Simulation summary

When initially bare amorphous HfO2, after adsorbing 5.0 HF per nm² (1.20 nm² cell) is calculated with r2SCAN+rVV10 (remark: a rebuilt layer, which a real surface needn't reach; from a provisional projection; one patch of a glass that a learned potential made), the bond-averaged F-Hf ICOHP for added F atoms with Hf coordination number 1 is -6.27 eV and the mean F-Hf bond order (ICOBI) for added F bonded to 1 Hf is 0.71.